compound; symmetry; method; EFG Vzz (Ba) [×10²¹ V/m²]; asymmetry parameter η of the Ba EFG tensor; modulus of the barium nuclear quadrupole coupling e²Qq/h [MHz]; max. NQR freq. (Ba) [MHz]; EFG Vzz (Eu) [×10²¹ V/m²]; asymmetry parameter η of the Eu EFG tensor
BaEuHgTe3; Cmcm; r2SCAN+rVV10; -4.42; 0.82; 25.2; 14.0; -2.96; 0.54